Calculated properties

crystal & symmetry & functional & result \\
\hline
magnesium lead titanium oxide (MgPbTi$_{2}$O$_{6}$) & I4mm & GGA-PBEsol & density 5.490 g/cm³; mean distance to the nearest neighbour 1.929 Å; lattice constant a 5.334 Å; lattice constant c 8.999 Å; mean distance from Pb to its 8 nearest neighbours 2.618 Å; mean distance from Mg to its 8 nearest neighbours 2.511 Å \\
lutetium yttrium oxide (LuYO$_{3}$) & P2/m & GGA-PBEsol & density 8.021 g/cm³; mean distance to the nearest neighbour 2.225 Å; lattice constant a 5.751 Å; lattice constant b 3.602 Å; lattice constant c 6.234 Å; β of the conventional cell 90.06 ° \\
C$_{4}$GeSi$_{2}$Sn & Pm & GGA-PBEsol & density 5.066 g/cm³; mean distance to the nearest neighbour 1.927 Å; mean distance from Sn to its 4 nearest neighbours 2.096 Å; mean distance from Ge to its 4 nearest neighbours 1.989 Å \\
Lu2LaYB16 & Pm & GGA-PBEsol & density 6.213 g/cm³; mean distance to the nearest neighbour 1.891 Å; lattice constant a 7.075 Å; lattice constant b 4.007 Å; lattice constant c 7.078 Å; β of the conventional cell 90.73 ° \\
Ti$_{3}$VCo$_{8}$Sn$_{4}$ intermetallic & Pm$\bar{3}$m & GGA-PBEsol & density 8.826 g/cm³; mean distance to the nearest neighbour 2.581 Å; lattice constant a 5.987 Å; mean distance from V to its 8 nearest neighbours 2.569 Å; mean distance from Ti to its 8 nearest neighbours 2.601 Å \\
GeO$_{7}$Sc$_{2}$Si & Cm & GGA-PBEsol & density 3.824 g/cm³; mean distance to the nearest neighbour 1.753 Å; lattice constant a 6.478 Å; lattice constant b 8.613 Å; lattice constant c 4.823 Å; β of the conventional cell 102.4 ° \\
TiWV2Ge8 & C222 & GGA-PBE & density 8.198 g/cm³; mean distance to the nearest neighbour 2.593 Å; lattice constant a 8.619 Å; lattice constant b 8.715 Å; lattice constant c 4.932 Å; mean distance from Ti to its 10 nearest neighbours 2.758 Å \\
Hf6S6Te5Se & P31m & PBE+D3(BJ) & density 7.439 g/cm³; mean distance to the nearest neighbour 2.657 Å; lattice constant a 6.404 Å; lattice constant c 12.45 Å; mean distance from Se to its 3 nearest neighbours 2.637 Å; mean distance from Te to its 3 nearest neighbours 2.850 Å \\
Hf3SnSe8 & P-3m1 & PBE+D3(BJ) & density 7.164 g/cm³; mean distance to the nearest neighbour 2.680 Å; lattice constant a 7.536 Å; lattice constant c 6.061 Å; mean distance from Sn to its 6 nearest neighbours 2.733 Å; mean distance from Hf to its 6 nearest neighbours 2.677 Å \\
Ba2SrSn3O9 & P-3m1 & r²SCAN & density 6.861 g/cm³; mean distance to the nearest neighbour 2.222 Å; lattice constant a 5.819 Å; lattice constant c 7.119 Å; mean distance from Ba to its 12 nearest neighbours 2.917 Å; mean distance from Sr to its 12 nearest neighbours 2.891 Å \\
S$_{6}$SeSn$_{4}$Te & R3m & GGA-PBEsol & density 4.888 g/cm³; mean distance to the nearest neighbour 2.617 Å; lattice constant a 7.593 Å; lattice constant c 17.84 Å; mean distance from Se to its 3 nearest neighbours 2.711 Å; mean distance from Te to its 3 nearest neighbours 2.883 Å \\
cesium thallium titanium fluoride (CsTlTiF$_{6}$) & P3m1 & GGA-PBEsol & density 5.195 g/cm³; mean distance to the nearest neighbour 2.113 Å; lattice constant a 6.021 Å; lattice constant c 5.082 Å; mean distance from Tl to its 12 nearest neighbours 3.104 Å; mean distance from Cs to its 12 nearest neighbours 3.137 Å \\
MnIrBr6 & C2/c & rev-vdW-DF2 & density 5.630 g/cm³; mean distance to the nearest neighbour 2.477 Å; lattice constant a 12.35 Å; lattice constant b 11.18 Å; lattice constant c 6.352 Å; β of the conventional cell 102.1 ° \\
ordered In₀.₅Ga₀.₅AlO₃ & R3, no. 146 & GGA-PBE & density 5.485 g/cm³; mean distance to the nearest neighbour 1.939 Å; lattice constant a 5.083 Å; lattice constant c 13.58 Å; mean distance from Ga to its 6 nearest neighbours 2.036 Å; mean distance from In to its 6 nearest neighbours 2.193 Å \\
HfTi3O8 & I-42m & GGA-PBEsol & density 6.184 g/cm³; mean distance to the nearest neighbour 1.900 Å; lattice constant a 4.843 Å; lattice constant c 10.31 Å; mean distance from Hf to its 4 nearest neighbours 2.072 Å; mean distance from Ti to its 4 nearest neighbours 1.895 Å \\
magnesium zirconium oxide (MgZrO$_{3}$) & R$\bar{3}$ & GGA-PBE & density 4.576 g/cm³; lattice constant a 5.370 Å; mean distance from Zr to its 6 nearest neighbours 2.130 Å \\